Formula & Space group & Case & Functional & Surface energy [J/m2] & experiment \\
\hline
Ti4Ir3 intermetallic & P-1 & (21-1) facet & r2SCAN & 1.97 & - \\
Zr8C3N4 & C2/m & (20-1) surface & r2SCAN & 1.71 & - \\
(110)-oriented W surface & - & - & r2SCAN & 3.54 & W (Im-3m): mean surface energy = 2.8 J/m² (solid-vapor surface) \\
silver zinc gallium selenide (AgZnGaSe3) & Cm & (001) facet & r2SCAN & 0.42 & - \\